Simulation summary

| formula | space group | system | method | remark | result |
|---|---|---|---|---|---|
| TiCo4Pt | F-43m | - | r²SCAN | doubtful | lowest Γ-point phonon frequency excluding acoustic modes (imaginary reported as negative) 59.35 cm⁻¹ |
| Ba4BiAsO8 | Cmmm | - | HSE06 | - | calculated lowest direct bandgap 3.165 eV |
| Hf2Pt2ZnHg | C2/m | - | HSE06 | - | enthalpy of formation -0.87 eV/atom |
| CaNiGa2 | Cmcm | - | PBEsol | - | density of states within about 0.2 eV of the Fermi energy 0.455 states/eV per atom |
| Al3PAsSb | Cm | - | PET-OMAD-S (machine-learned potential) | - | enthalpy of formation -0.35 eV/atom |
| MoVC | I-42d | - | PBEsol | - | lowest Γ-point phonon frequency excluding acoustic modes (imaginary reported as negative) -113.0 cm⁻¹ |
| Mg3Zn2Se2Te3 | Imm2 | - | PBEsol | - | average electron effective mass 0.15 m0 |
| MgZn3S4 | C2/m | in the unit cell of MgCd3S4 | HSE06 | - | mean NN distance 2.427 Å; ⟨d⟩ from the Zn site to its 6 NNs 2.718 Å |
| Cs3RbNa2As2 | P3m1 | on the lattice of Cs3RbNa2P2 | r²SCAN | - | mean NN distance 3.337 Å; ⟨d⟩ from the As site to its 3 NNs 3.046 Å |
| GaAl5As6 | C222 | - | GFN1-xTB (tight binding) | - | atomic volume 22.1 Å^3/atom |
| BaCaIrAgN | Imma | biaxially strained by +1% in the (001) plane | BEEF-vdW | - | density of states within about 0.2 eV of the Fermi energy 0.441 states/eV per atom; strain-induced change in total energy 2.481 meV/atom; mean in-plane stress (negative in compression) 1.711 GPa |
| MoWO6 | Pma2 | - | PET-OMAD-S (machine-learned potential) | - | atomic volume 14.0 Å^3/atom |
| RuPtCuAl3 | I4/mmm | - | LAK | - | calculated E_g 0.00 eV |
| BeZn3S4 | I-42m | - | HSE06 | doubtful: it includes the strain energy of another functional's geometry | enthalpy of formation -0.99 eV/atom |
| In3Al2P3Sb2 | R3m | +1.5% shear strain between [11-20] and [0001] | HSE12+SOC | - | calculated lowest direct bandgap 0.215 eV; strain-induced change in total energy 0.575 meV/atom; shear stress τ 0.457 GPa |
| Ti2V2CN3 | Pm | - | HISS | - | density of states within about 0.2 eV of the Fermi energy 0.177 states/eV per atom |